Computed values

Compound, Symmetry, Method, Theoretical energy gap [eV]
trigonal ordered Sc0.5Al0.5N, P3m1, HSE06+D3(BJ), 4.42
monoclinic Cd3Ni4Si3, Pm, r2SCAN, 0.00
trigonal ordered MoS0.5SeTe0.5, P3m1, LDA, 0.30
Pt4Ni4Ge3Ti5, Pm, PBEsol, 0.00